Calculated properties

[r²SCAN] c-Si, substitutional sulfur next to oxygen at an interstitial site, energetically preferred configuration in each charge state: defect relaxation volume in charge state +2 at EF = E_VBM = 11.2 Å^3, charge-state +2 relaxation volume, Fermi level pinned to the conduction band edge = 5.5 Å^3, min. slope of formation energy vs. (001) biaxial tensile strain across orientational variants of the defect, q = +2, EF = VBM = -87 meV/%, maximum dE_f/dε over defect orientations for biaxial tensile strain in the (001) plane, q = +2, EF at the VBM = -82 meV/%, dE_f/dε for uniaxial stress ∥ [110] (ε > 0 in tension, q = +2, EF = E_VBM, min. over orientations) = -93 meV/%, strain coefficient of the formation energy (tension positive) for uniaxial loading along [110] with free lateral relaxation, most positive over orientations, charge +2, Fermi level at EV = 11 meV/%
[HSE06] HfZrO4 (Pc), Ga on Hf's site next to N on O's site, an ordered alloy, in its lowest form at each charge (remark: not checked against measurements): defect relaxation volume in charge state -2 at EF = E_VBM = 2.7 Å^3, charge-state -2 relaxation volume, Fermi level pinned to the conduction band edge = -0.8 Å^3, formation energy shift per percent of tensile biaxial (001) strain, q = -2, at EF = EV = -9 meV/%, dE_f/dε (uniaxial stress ∥ [100], tensile ε > 0, q = -2, EF = E_VBM) = 37 meV/%